First-principles data

Task: estimate the r2SCAN result for monoclinic GeInO in P2/m.
Answer: average volume per atom 19.9 Å^3/atom

Task: estimate the r²SCAN+rVV10 result for orthorhombic GaGeSb in Imma.
Answer: ΔEf 0.02 eV atom⁻¹

Task: estimate the r2SCAN result for tetragonal manganese nickel beryllium silicide MnNi6Be3Si2 in P4/nmm.
Answer: K0 195 GPa

Q: What does r²SCAN+rVV10 give for monoclinic Ge3In2Sb2 in Pc?
A: The crystallographic density Dx is 5.59 g/cm^3, the energy relative to competing phases is 78 meV atom⁻¹ and the atomisation energy per atom is 3.33 eV atom⁻¹.

Q: What does r²SCAN+rVV10 give for a (10-10) slab of trigonal intermetallic MgGaBi in P3m1 (remark: perhaps lowered by a distortion)?
A: The surface energy per unit area is 0.48 J m-2.

Task: estimate the r2SCAN result for the (101) surface of CrH2 in I4/mmm.
Answer: surface energy per unit area 0.67 J m-2

Q: What does r²SCANh give for tetragonal beryllium vanadium oxide BeV4O9 in P4/n?
A: The computed band gap is 2.45 eV.

Q: What does r²SCAN+rVV10 give for Fe2SiO3Se in P-1?
A: The maximum atomic magnetic moment μ_max is 3.45 Bohr magnetons, the Js is 0.00 T and the min(E_non-FM) − EFM is -98 meV per magnetic atom.